DFT results

The (105) surface of YBi2Cu2O4Se2 [I4/mmm] (ending in O over Cu, O and Se) was studied in DFT (r2SCAN), where its work function equals 4.9 eV.